Calculated properties

## BaB₂HfO₆ (R3̄, rhombohedral), -1% uniaxial strain along [11-20]
DFT-PBEsol results
ΔE vs. the undeformed cell: 0.676 meV/atom
longitudinal stress in uniaxial tension (+) or compression (−): -1.657 GPa

## Sr₂Bi₂O₇ (Imma, orthorhombic), +0.5% biaxial strain in the (010) plane
DFT-PBEsol results
average volume per atom: 15 Å³/atom

## TiPtSi (P6₃mc, hexagonal)
DFT-PBEsol results
bulk modulus: 177 GPa

## α-CO (P213), at 0.5 GPa
DFT (LDA) results
average volume per atom: 15 Å³/atom